According to HSE06, the (100) surface plane of antiperovskite K3AuO (half a layer of KAu termination above K2O, from the bulk band edges) has an electron affinity of 1.74 eV.
At the r2SCAN+U level, the (110) surface of Ca2CoSi2O7 (P-421m) (ending in SiO over 2 O, from the bulk band edges) shows an electron affinity of 1.67 eV.
At the HSE06 level, the (100) surface plane of BaMnBiF (P4/nmm) (BaMnBiF termination above BaMnBiF, from the bulk band edges) shows an electron affinity of 2.26 eV.
At the HSE06 level, the (311) surface plane of rock-salt AgCl (half a layer of Cl termination above Ag, from the bulk band edges) shows an electron affinity of 4.26 eV. When AgCl (Fm-3m) is measured, the electron affinity is 3 eV.
According to r²SCAN, the (11-2) surface plane of Ba2Ca(BO3)2 (C2/m) (O termination above O and Ba, from the bulk band edges) has an electron affinity of 0.04 eV.
At the r²SCAN level, the (-311) surface plane of Gd5Y11O24 (P1) (3 O termination above 3 O, 3 O, 3 O and Gd2Y4, from the bulk band edges) shows an electron affinity of 1.64 eV.
At the r²SCAN level, the (100) surface plane of ZnSnP2 (P-4m2) (half a layer of SnP termination above ZnP, from the bulk band edges) shows an electron affinity of 4.35 eV. Experiment gives ZnSnP2 (chalcopyrite, I-42d) an electron affinity of 4.25 eV.
At the HSE06 level, the (101) surface plane of Sr5Bi2O2 (P4/mmm) (half a layer of Bi termination above Sr, from the bulk band edges) shows an electron affinity of 2.44 eV.
According to HSE06, the (0001) surface plane of SnS2 (R-3m) (S termination above Sn, from the bulk band edges) has an electron affinity of 5.05 eV. In the lab, SnS2 (P-3m1) shows an electron affinity of 4.16 eV (single crystal, 300 K, slight surface contamination, possible band bending, XPS and IPES).
At the r2SCAN+rVV10 level, the (103) surface of BiSbS3 (Pnma) (ending in S (out of BiSbS) over Sb, BiS, S and S, from the bulk band edges) shows an electron affinity of 4.09 eV.
According to HSE06, the (101) surface plane of Ag2InGaS4 (I-4) (S termination above In, from the bulk band edges) has an electron affinity of 4.65 eV.
At the r2SCAN+rVV10 level, the (011) surface of BaTeS3 (Pnma) (ending in S over Ba, from the bulk band edges) shows an electron affinity of 2.85 eV.
According to HSE06, the (100) surface of GaAl3P4 (P-43m) (ending in Ga (out of GaAl) over 2 P, from the bulk band edges) has an electron affinity of 3.41 eV.
According to HSE06, the (100) surface plane of BiMnVO5 (P-1) (BiO termination above O, from the bulk band edges) has an electron affinity of 2.51 eV.
According to r2SCAN+U+rVV10, the (100) surface plane of K2Co(CO3)2·4H2O (P21/c) (H termination above O, from the bulk band edges) has an electron affinity of 1.50 eV.
At the r²SCAN level, the (001) surface plane of Zr2Ni2InSb (I-42d) (half a layer of Ni termination above Zr2InSb, from the bulk band edges) shows an electron affinity of 3.80 eV.
At the HSE06 level, the (010) surface of Y3CoO6 (Cmc21) (ending in 2 O over O and 3 Y, from the bulk band edges) shows an electron affinity of 3.89 eV.
According to r2SCAN+rVV10, the (10-1) surface plane of Sr2CaSnTe4 (P2/m) (SrSnTe2 termination above SrCaTe2, from the bulk band edges) has an electron affinity of 2.87 eV.
At the HSE06 level, the (0001) surface plane of WSe2 (P63mc) (Se termination above W, Se and Se, from the bulk band edges) shows an electron affinity of 3.71 eV. Experimentally, WSe2 (P63/mmc) has an electron affinity of 4 eV (n-type).
At the r²SCAN level, the (110) surface plane of bixbyite Y2O3 (YO3 termination above 2 Y, 3 O, Y, YO2, O, 2 Y, O, YO2, Y, 3 O, 2 Y, YO3 and YO2, from the bulk band edges) shows an electron affinity of 0.46 eV. In the lab, Y2O3 (Ia-3) shows an electron affinity of 1.84 eV.
According to HSE06, the (100) surface of Sr2IrO5 (Pnma) (ending in SrO2 (out of SrIrO2) over O, Ir (out of SrIrO2) and O, from the bulk band edges) has an electron affinity of 4.22 eV.
At the r2SCAN+U level, the (10-11) surface plane of Ca4NiO6 (R-3c) (Ca termination above O, from the bulk band edges) shows an electron affinity of 3.25 eV.
According to HSE06, the (001) surface plane of Mg5TeSe4 (I-4m2) (half a layer of Mg termination above Se, Mg, Se, Mg, Se, Mg and Se, from the bulk band edges) has an electron affinity of 2.97 eV.
At the HSE06 level, the (10-11) surface plane of CsMnI3 (P63/mmc) (half a layer of I termination above Mn, from the bulk band edges) shows an electron affinity of 3.14 eV.
According to r²SCAN, the (11-20) surface plane of La6ZnGe2S14 (P3) (La termination above La and S, from the bulk band edges) has an electron affinity of 2.14 eV.
At the HSE06 level, the (112) surface plane of Be2TeSe (P-4m2) (Be2TeSe termination above Be2TeSe, from the bulk band edges) shows an electron affinity of 3.24 eV.
According to HSE06, the (101) surface plane of chalcopyrite AgInS2 (Ag termination above S, from the bulk band edges) has an electron affinity of 4.79 eV.
At the r²SCAN level, the (110) surface plane of MgZn2F6 (P42/mnm) (3 F termination above Mg2Zn4F6, from the bulk band edges) shows an electron affinity of 3.98 eV.
According to HSE06, the (110) surface plane of CdSiAsP (I212121) (P termination above CdSi, from the bulk band edges) has an electron affinity of 3.72 eV.
At the HSE06 level, the (100) surface of NaH2AsO4·H2O (P21/m) (ending in half a plane of Na over 2 O, from the bulk band edges) shows an electron affinity of 1.48 eV.
At the HSE06 level, the (10-1) surface plane of SrTaF7 (P21/m) (F termination above 2 F, F, Ta, Sr and 2 F, from the bulk band edges) shows an electron affinity of 3.17 eV.
At the r²SCAN level, the (110) surface plane of stannite-type Cu2FeSnSe4 (half a layer of Se termination above 2 Cu, from the bulk band edges) shows an electron affinity of 5.04 eV.